First-principles data

With r²SCAN, we obtain for the recoil ejection of Cl from the surface of clean Ru(0001) + 1.3 Cl/nm² (PKA: outermost Cl with 3 Cl–Ru bonds to the surface, direction: outward normal, cell: 0.76 nm², temperature: 0 K) a mean length of its Cl-Ru bonds to the surface (before the kick) of 2.49 Å, a Bader charge of the kicked Cl (before the kick) of -0.47 e and a mean Bader charge of the Ru bonded to it (before the kick) of 0.07 e.